Computed values

With r2SCAN, we obtain for a bismuth atom occupying a lead lattice site (Bi_Pb) in Rb2CdPb in Cmcm, orthorhombic (1 out of 8) a cell parameter a of 11.47 Å, a lattice parameter b of 8.977 Å, a lattice parameter c of 6.667 Å, a ⟨d⟩ from the doped site to its 2 NNs of 2.917 Å and a ΔV_atom/V_atom of -0.441 %.
With PBEsol, we obtain for a neutral titanium vacancy (V_Ti) (site 1 of 3) in Ti3SiO8 in Pm, monoclinic (vs. pure elements, 24 atoms/cell) a formation energy E_f of 14.71 eV.
With HSE06, we obtain for Cd5Hg2S6Se in Imm2, orthorhombic a theoretical largest energy gap near the Fermi level of 1.179 eV and a theoretical E_LUMO − E_HOMO of 1.179 eV.
With PET-OMat-S (machine-learned potential), we obtain for Nb6RuPd in Pm-3, cubic a GH of 76.30 GPa, an E_Hill of 201.8 GPa, a C11 of 343.7 GPa, a C12 of 112.6 GPa, a C44 of 57.44 GPa and a largest normal-mode wavenumber at the simulation cell's Brillouin-zone center of 287.5 cm-1.
Calculations on a 2D sheet of InAlS3 in C2/m, monoclinic (thickness 1 layer) with rVV10 yield a CBM depth below vacuum of 5.49 eV.
With MACE-MPA-0 (machine-learned potential), we obtain for the Ta6NbCo6 (10-11) surface in R-3m, rhombohedral (slab thickness = 12.6 Å) a specific surface energy of 2.72 J/m².
Calculations on a sheet of Sb6Se4Te5 in C2/m (2 layers) with LDA yield an ionisation energy of 4.89 eV.
Calculations on Fe4Ni5 in I4/mmm, tetragonal with PBEsol yield an E_f of -0.03 eV atom⁻¹.
Calculations on an arsenic atom occupying a tin lattice site (As_Sn) in Y5Sn3 in P63/mcm, hexagonal (1 out of 12) with BEEF-vdW (remark: doubtful: it includes the strain energy of another functional's geometry) yield a substitution energy of -0.82 eV.
With HSE06, we obtain for a selenium atom occupying a phosphorus lattice site (Se_P) in KMoPO5Cl in P4/nmm, tetragonal (1 out of 4) (remark: doubtful) a theoretical largest energy gap near the Fermi level of 2.478 eV.
Calculations on CuGeSiP3 in Cm with PET-OMAD-S (machine-learned potential) yield a V/N of 18.3 Å³/atom.
Calculations on a neutral magnesium-on-indium antisite (Mg_In) in Mg9In4 in I4/m, tetragonal (39-atom supercell, Mg-rich conditions) with r2SCAN yield a formation energy E_f of 0.04 eV.